{"compound": "F1 O1 Tl3", "space_group": "P2_1/m", "method": "r²SCAN+rVV10", "average partial charge on thallium by Bader partitioning [e]": 0.65, "average partial charge on oxygen by Bader partitioning [e]": -1.17, "average partial charge on fluorine by Bader partitioning [e]": -0.79}